First-principles data

B3PAsSb (space group P3m1), (11-20) surface, 6.8 Å film; PBE0@PBE; electron affinity (EA): 4.1 eV
baddeleyite (zirconium dioxide), (001) surface plane, 10.4 Å film; DFT-LDA; electron affinity (EA): 4.0 eV [experimental value: ZrO2 (phase not stated): electron affinity = 2.5 eV]
hafnia(100) slab (space group P4_2/nmc, #137), 5.3 Å film; DFT-LDA; electron affinity (EA): 2.5 eV [experimental value: HfO2 (phase not stated): electron affinity = 2.5 eV]
SnGeSSe3 (space group Cm), sheet, 2 layers; revPBE+D3(BJ) (remark: doubtful); electron affinity (EA): 5.5 eV
ordered MgS0.5Se0.25Te0.25(11-20) slab (space group P3m1, #156), 10.5 Å film; HSE06 hybrid DFT; electron affinity (EA): 2.9 eV
Sn3SSe5 (space group Cm, #8), atomically thin sheet, 4 layers; r2SCAN+D3(BJ) (remark: doubtful); electron affinity (EA): 5.2 eV
WMo2S3Se3 (space group Cm), sheet, 2 layers; DFT (PBE) (remark: doubtful); electron affinity (EA): 3.8 eV
ordered In0.5Al0.5Se, atomically thin sheet; r2SCAN meta-GGA; electron affinity (EA): 3.6 eV
Si5C3Ge2(100) slab (space group C2, #5), 7.6 Å film; DFT (PBEsol); electron affinity (EA): 4.3 eV
fluorite cadmium fluoride(110) slab, 15.2 Å film; DFT (PBEsol); electron affinity (EA): 4.6 eV [experimental value: CdF2 (fluorite, Fm-3m): electron affinity = 4 eV (single crystal, photoemission yield)]
PbSiGe2(11-20) slab (space group P3m1, #156), 8.3 Å film; r2SCAN meta-GGA; electron affinity (EA): 4.4 eV
ordered In0.5Ga0.5Se (space group Cm, #8), atomically thin sheet, 1 layer; PBE+D3(BJ) (remark: doubtful); electron affinity (EA): 4.2 eV
Sc2GaN3(010) slab (space group Immm, #71), 4.5 Å film; DFT (PBE); electron affinity (EA): 2.7 eV
ordered Ga0.75Al0.25As(11-20) slab (space group P3m1, #156), 8.0 Å film; HSE06+D3(BJ); electron affinity (EA): 3.6 eV
zinc-blende GaP (space group F-43m), (110) surface, 3.9 Å film; DFT (PBE); electron affinity (EA): 3.7 eV [experimental value: electron affinity = 3.45 eV (single crystal, (110) face, cleaved surface, approximate preliminary value, photoemission)]
zincblende gallium nitride(110) slab (space group F-43m, #216), 11.1 Å film; DFT (PBE); electron affinity (EA): 4.1 eV [experimental value: GaN (P63mc): electron affinity = 4.1 eV]
yttrium niobate(010) slab (space group P2/c, #13), 10.8 Å film; DFT (PBEsol); electron affinity (EA): 3.9 eV
ordered GeS0.2Se0.2Te0.6(010) slab (space group Cm, #8), 8.2 Å film; DFT (PBE); electron affinity (EA): 4.0 eV
ordered HgS0.6Se0.4(11-20) slab (space group R3m, #160), 6.4 Å film; DFT-LDA; electron affinity (EA): 4.7 eV
SiGe2N4(010) slab (space group P2_1/m, #11), 6.0 Å film; DFT (PBEsol); electron affinity (EA): 4.8 eV
In3AlGa2S3Se3, atomically thin sheet; vdW-DF (remark: doubtful); electron affinity (EA): 3.9 eV
Ba2PCl(11-20) slab (space group R-3m, #166), 4.6 Å film; HSE06@PBE; electron affinity (EA): 1.5 eV
Li3LaCSe(11-20) slab (space group P3m1, #156), 8.1 Å film; AM05; electron affinity (EA): 1.6 eV
Ba3In2O6(101) slab (space group I4/mmm, #139), 4.1 Å film; rev-vdW-DF2; electron affinity (EA): 3.4 eV
In3P2As (space group I-4m2), (100) surface, 8.4 Å film; HSE06@PBE; electron affinity (EA): 3.7 eV
MoW2Te6, atomically thin sheet; LAK; electron affinity (EA): 3.4 eV
Cd2HgSeTe2 (space group P3m1), (11-20) surface, 6.8 Å film; DFT (PBEsol); electron affinity (EA): 4.2 eV
bronze-phase titanium dioxide(001) slab, 6.3 Å film; DFT (PBE); electron affinity (EA): 4.4 eV [experimental value: TiO2 (rutile, P42/mnm): electron affinity = 4 eV (single crystal, vacuum-reduced n-type, derived using Au work function 4.9 eV, Au Schottky barrier height)]
w-boron nitride(11-20) slab, 3.8 Å film; DFT (PBE); electron affinity (EA): 4.0 eV [experimental value: BN (cubic, F-43m): electron affinity = -0.3 eV]
lithium niobate, thin film exposing the (0001) face, about 9 Å thick, with H for the outermost Li; DFT (PBE); electron affinity (EA): 4.4 eV
marcasite lithium superoxide(001) slab, 5.3 Å film; DFT (PBEsol); electron affinity (EA): 4.3 eV
tetragonal silicon disulfide(110) slab (space group I-42d, #122), 5.7 Å film; PBE+D3(BJ); electron affinity (EA): 4.5 eV